transition-state theory on r2SCAN+rVV10 gives bis(ethylcyclopentadienyl)ruthenium adsorbed on a full inhibitor layer of (3-aminopropyl)triethoxysilane (bound by APTES + H* → SiC7H18NO2* + C2H6O; 0.7 per nm²) on SiOCH model surface of methylated a-SiO2 (2.8 Si-CH3/nm², 1.4 OH/nm²) (surface cell area 1.45 nm²) (remark: not checked against measurements; one patch of a glass that a learned potential made; the slab may have a lower form; with estimated vibrations) an Arrhenius activation energy of molecular desorption at 250 °C of 0.70 eV, a log10 of the prefactor of molecular desorption in s⁻¹ at 250 °C of 18.2, a decadic logarithm of the molecular desorption rate constant in s⁻¹ at 150 °C of 9.9, a decadic logarithm of the molecular desorption rate constant in s⁻¹ at 250 °C of 11.5 and a decadic logarithm of the molecular desorption rate constant in s⁻¹ at 350 °C of 12.6.
transition-state theory on optB88-vdW//r2SCAN+rVV10 predicts that H2O adsorbed on a full inhibitor layer of butanethiol (bound by BuSH + OH* → C4H9S* + H2O; 4.1 per nm²) on Mo native oxide, modeled as a-MoO3 with 4.1 OH/nm² (surface cell area 1.46 nm²) (remark: r2SCAN+rVV10 missed its lab check on layers' densities and losses; one patch of a glass that a learned potential made) has an Arrhenius activation energy of molecular desorption at 250 °C of 0.34 eV, a decadic logarithm of the molecular desorption rate constant in s⁻¹ at 150 °C of 11.7, a decadic logarithm of the molecular desorption rate constant in s⁻¹ at 250 °C of 12.5 and a decadic logarithm of the molecular desorption rate constant in s⁻¹ at 350 °C of 13.0.
transition-state theory on rev-vdW-DF2//r2SCAN+rVV10 predicts that tris(methylcyclopentadienyl)yttrium adsorbed on a full inhibitor layer of (dimethylamino)trimethylsilane (bound by SiMe3(NMe2) + H* → SiC3H9* + C2H7N; 2.5 per nm²) on amorphous HfO2 with 6.7 OH per 100 Å² of surface (surface cell area 1.19 nm²) (remark: not checked against measurements; one patch of a glass that a learned potential made; with estimated vibrations) has an Arrhenius activation energy of molecular desorption at 250 °C of 0.64 eV, a decadic logarithm of the molecular desorption rate constant in s⁻¹ at 150 °C of 10.6, a decadic logarithm of the molecular desorption rate constant in s⁻¹ at 250 °C of 12.0 and a decadic logarithm of the molecular desorption rate constant in s⁻¹ at 350 °C of 13.0.
transition-state theory on optB88-vdW//r2SCAN+rVV10 predicts that Mo(CO)6 adsorbed on a full inhibitor layer of 2,2,6,6-tetramethyl-3,5-heptanedione (enol) (bound by Hthd → C11H19O2* + ½ H2; 1.7 per nm²) on bare TiN(100) (1.78 nm² cell) (remark: not checked against measurements; its electronic state is in doubt; with estimated vibrations) has an Arrhenius activation energy of molecular desorption at 250 °C of 0.53 eV, a decadic logarithm of the molecular desorption rate constant in s⁻¹ at 150 °C of 10.0, a decadic logarithm of the molecular desorption rate constant in s⁻¹ at 250 °C of 11.3 and a decadic logarithm of the molecular desorption rate constant in s⁻¹ at 350 °C of 12.1.